Computed values

At the DFT (r2SCAN) level, Cu7Ni3 in C2/m shows a single-crystal elastic constant C46 of 11.5 GPa.

According to DFT (r2SCAN), Al5Ru6Sc in Immm has an average atomic basin volume of scandium from Bader analysis of 9.0 Å3, an average atomic basin volume of ruthenium from Bader analysis of 21.5 Å3 and an average atomic basin volume of aluminum from Bader analysis of 5.5 Å3.

At the DFT (r2SCAN) level, Rh5Ta4Mg in P4/mmm shows an ε′(633 nm) of 1.9 and an imaginary permittivity ε″ at 633 nm of 27.

According to DFT (r2SCAN), AgCu6Pt5 in Cmmm has an average atomic basin volume of platinum from Bader analysis of 17.3 Å3, an average atomic basin volume of copper from Bader analysis of 10.3 Å3 and an average atomic basin volume of silver from Bader analysis of 14.7 Å3.

At the r2SCAN+rVV10 level, AuCuF5 in C2/c shows an E_f of -1.4 eV atom⁻¹.

At the r2SCAN+rVV10 level, La6Ge2AsS3 in C2/m shows an average interband ε₂ between 800 and 2500 nm of 7.6.

According to hybrid DFT (HSE06), K2NpO6 in C2/m has a theoretical band gap of 2.6 eV.

According to r2SCAN+U, CrV2O5 in Cc has a hole eff. mass (b direction) of 6.0 mₑ, an effective mass of holes at 2° to the a-axis of 7.3 mₑ and a hole effective mass at 2° from the c* axis of 12 mₑ.